| Compound | Case | Functional | Remark | n-type SBH (polarization away from the interface) [eV] | Electron barrier height for polarization directed toward the interface [eV] | Hole barrier height for polarization directed away from the interface [eV] | φBp at the interface where P points from the film into the electrode [eV] |
|---|---|---|---|---|---|---|---|
| short-circuited W(110)/Pca2_1-Hf₀.₅Zr₀.₅O₂(001)/W(110) heterostructure | 8-cation-layer ordered-alloy film, bcc-W electrodes strained to the film lattice, monodomain, sharp interfaces, P relative to cubic fluorite, topmost cation layer fully substituted with Al, 1/2 O vacancies at the top interface per cation in that layer, P pointing toward the top electrode | RPBE on r²SCAN+rVV10 geometries | the same calculation in HSE06 missed its lab check | 1.42 | 1.33 | 2.74 | 2.83 |
| short-circuited Ru(0001)/Pca2_1-Hf₀.₅Zr₀.₅O₂(111)/Ru(0001) heterostructure | 6 cation planes thick, ordered alloy, hcp Ru strained to fit the film, abrupt single-domain model, polarization counted from cubic fluorite, with La in place of all the outermost cations and 1/2 O removed for each outermost cation at its top interface, polarized away from the top interface | TASK on r²SCAN+rVV10 geometries | the same calculation in HSE06 missed its lab check | 2.84 | 2.34 | 2.45 | 2.95 |